{"compound": "TlCaF5·H2O", "space_group": "Cm", "system": "(110) surface", "method": "r2SCAN+rVV10", "γ_surf [J/m2]": 0.5}